Computed values

non-crystalline InGaZnO₄, O atom (bonded to 1 In and 2 Ga; 3.89 Å from the defect) at interstitial H (charge +1; as a hydroxyl; nearest metals Ga at 2.4 Å, Zn at 2.4 Å, Zn at 2.5 Å, Zn at 2.8 Å and Ga at 2.9 Å) by r2SCAN meta-GGA (remark: such values missed their lab check; a learned potential made the glass) -> quadrupole coupling C_Q of ¹⁷O -3.99 MHz, field-gradient asymmetry η 0.42
gas-phase dissociative ionization e⁻ + W(O)Me → WMe⁺ + O + 2 e⁻ by PBE0-D3(BJ)//ωB97X-D3(BJ) (remark: not checked against measurements) -> thermochemical threshold energy at 0 K 14.46 eV
antipolar orthorhombic (Pbca) Hf₀.₅Zr₀.₅O₂ doped with 3.12 cat.% Ca, charge-compensated by oxygen vacancies on 1.56% of the O sites, +2% biaxial strain relative to the polar phase's (001) plane, lowest-energy orientation for this phase, one Zr₁₆Hf₁₅CaO₆₃ SQS cell by HSE06 on r2SCAN+rVV10 geometries (remark: not checked against measurements) -> calculated band gap (counting any defect levels) 5.54 eV
Si at the Al site of the metastable Σ5 (310)[001] symmetric tilt boundary in θ-phase CuAl₂, most stable site, solute coverage of 1 atom per 0.91 nm² by r2SCAN meta-GGA -> shortest Si-Cu distance from the solute 2.45 Å, shortest Si-Al distance from the solute 2.48 Å, Bader charge of the Si solute -1.49 e, Voronoi volume of the Si solute 16.2 Å³
clean, flat (110) facet of CuAl₂-structured Zr₂Si with Zr termination, termination with the outermost layer 0.87 Å above the (Si) layer beneath it, primitive surface unit cell by r2SCAN + Boltzmann transport (remark: this method missed its lab check on pure metals) -> diffuseness 1 - p of electron scattering (share of drift momentum lost, 0 if specular) 0.281, added resistivity times thickness per surface of a thick film (averaged over current directions) 9.03 μΩ cm nm, added resistivity times thickness per surface of a thick film (current along [001]) 4.14 μΩ cm nm, added resistivity times thickness per surface of a thick film (current along [1-10]) 13.93 μΩ cm nm, diffuseness 1 - p of electron scattering (share of drift momentum lost, 0 if specular) (before relaxation) 0.232, added resistivity times thickness per surface of a thick film (if it were fully diffuse) 32.18 μΩ cm nm
wurtzite-type CoO(0001) surface with a bridging OH coverage of 5.7 nm⁻² (model of the native oxide of Co), reaction Ru(tmm)(CO)3 → C7H5O3Ru* + H* (by C-H scission; Ru(tmm)(CO)3 = tricarbonyl(trimethylenemethane)ruthenium) at a full inhibitor layer of acetic acid (bound by AcOH + OH* → C2H3O2* + H2O; 5.7 per nm²), slab cell with a surface area of 1.40 nm² by rev-vdW-DF2//r2SCAN+rVV10 (remark: not checked against measurements; from a constrained structure, not a true saddle; this method nearly closes the oxide's gap) -> transition-state energy (relative to the separated reactants) 3.04 eV, activation barrier (from the adsorbed state) 3.39 eV, shift of the transition-state energy by the inhibitor (inhibited less uninhibited surface, each at its best site) 2.71 eV
the reactant complex of the gas-phase reaction MoH2Cp2 + Si(OH)(OSiH3)3 → MoHCp2(OH) + SiH(OSiH3)3, singlet; second reactant: a molecular model of a lone silanol; surface modeled: silica by ωB97X-D3(BJ) -> entropy at 298 K and 1 bar relative to the separated reactants -203.3 J/(mol K), total Hirshfeld charge on the first reactant's atoms 0.15 e
bare Co(0001) substrate, ordered monolayer of the phosphonic acid C12H27O3P (R-PO(OH)2 → RPO3H* + ½ H2, R = dodecyl), 1-molecule cell, 4.76 molecules/nm² by rev-vdW-DF2 (remark: this kind of calculation missed its lab check) -> monolayer thickness (from the uncoated surface's top atom to the molecules', not counting H) 15.3 Å